| formula | method | remark | adatom–Zn bond length (shortest) at the lowest-barrier diffusion transition state [angstrom] | height above the topmost atom of the clean surface at the saddle point of the lowest-barrier hop [angstrom] | Bader partial charge at the lowest-barrier hop's transition state [e] | absolute value of the Hirshfeld-projected spin moment on the adatom, easiest-hop TS [μB] |
|---|---|---|---|---|---|---|
| Cu monomer on W(110) with a quarter of the first-layer atoms replaced by Zn | r2SCAN+rVV10 | the added element's arrangement is assumed | 2.34 | 1.66 | -0.15 | 0.00 |